crystal; symmetry; case; theory; remark; top zone-centre optical mode [1/cm]; experimental value
Ca2La4Sn2ON; I4/mmm; -; PBEsol; without LO-TO splitting; 355; -
LiScSeTe; P3m1; -; PBEsol; without LO-TO splitting; 368; -
SrCa2LaNi; P4/mmm; -; r2SCAN; without LO-TO splitting; 184; -
α-PbO2-type tin dioxide; Pbcn; -; r2SCAN+D3(BJ)-ATM; without LO-TO splitting; 750; SnO2 (rutile, P42/mnm): highest zone-centre phonon 782 cm⁻¹ (single crystal, B2g, Raman active)
AuCu4In; F-43m; -; HSE06; without LO-TO splitting; 295; -
Rb3TeO3F3; R3; in the unit cell of Cs3TeO3F3; r2SCAN+D4; without LO-TO splitting; 748; -
LaZrPd2Ge2; P-3m1; -; r2SCAN; without LO-TO splitting; 216; -
Hf2GeTiO8; Cmm2; on the lattice of Hf2ZrTiO8; PBEsol; without LO-TO splitting; 724; -
copper selenophosphate (Cu3PSe4); P-43m; -; HISS; without LO-TO splitting; 408; -
ScAlN2; P3m1; ε_[11-20] = -0.75%, uniaxial; r2SCAN; without LO-TO splitting; 693; -
YSc2AlN4; R-3m; -; HSE06; without LO-TO splitting; 703; -
Hf2AlC; R-3m; -; HSE06; without LO-TO splitting; 614; -
YAgS2; P2/m; -; PET-OMat-S+D3(BJ) (machine-learned potential); without LO-TO splitting; 324; -
Pb2GeSn; P3m1; biaxial ε_∥ = -2.4%, (0001) plane; LDA; without LO-TO splitting; 200; -
As2OSe2; C2/m; -; HSE06+D3(BJ); without LO-TO splitting; 665; -
InGa3NP2As; Pmm2; biaxial ε_∥ = -1.5%, (001) plane; r2SCAN; without LO-TO splitting; 563; -